Simulation summary

At the PET-OMat-S (machine-learned potential) level, LaYMgGa (space group P4mm) shows a Voigt–Reuss–Hill shear modulus of 20.81 GPa, a Hill-averaged Young's modulus of 53.63 GPa, a stiffness matrix element C11 of 57.71 GPa, a stiffness matrix element C12 of 39.49 GPa, a stiffness matrix element C13 of 35.48 GPa and a stiffness matrix element C33 of 47.77 GPa. According to r2SCAN, Cr10SnGe (space group Cmmm) (1 + 1 superlattice) has a theoretical band-gap energy of 0.0 eV. At the HSE06 level, CsScO2 (space group R-3m) shows a theoretical band-gap energy of 3.6 eV. At the LDA level, CdTeSe2 (space group C2/m) shows a cell volume per atom of 25 A^3/atom.